{"formula": "trigonal Si3C", "sg": "P3m1, trigonal", "case": "P = 15 GPa", "xc": "HSE", "density of states within about 0.2 eV of the Fermi level [states/eV per atom]": 0.236, "mean Fermi velocity [10⁵ m/s]": 7.063}
{"formula": "rhombohedral LaHfP2", "sg": "R-3m, rhombohedral", "case": "using the SrHfP2 cell parameters", "xc": "r²SCAN", "density of states within about 0.2 eV of the Fermi level [states/eV per atom]": 0.370, "mean Fermi velocity [10⁵ m/s]": 6.606, "Drude plasma energy (mean over directions) [eV]": 4.725, "Drude plasma energy (in the basal plane) [eV]": 4.834, "Drude plasma energy (along c) [eV]": 4.499, "resistivity times mean free path, ρλ (mean over directions) [10⁻¹⁶ Ω m²]": 16.10}
{"formula": "trigonal W3RuN4", "sg": "P3m1, trigonal", "xc": "AM05", "density of states within about 0.2 eV of the Fermi level [states/eV per atom]": 0.627}
{"formula": "trigonal Si2CGe", "sg": "P3m1, trigonal", "case": "+1.6% biaxial strain parallel to (0001)", "xc": "r2SCAN+SOC", "density of states within about 0.2 eV of the Fermi level [states/eV per atom]": 0.159, "mean Fermi velocity [10⁵ m/s]": 4.114, "energy relative to the unstrained cell [meV/atom]": 5.540, "mean in-plane stress, positive in tension [GPa]": 3.652}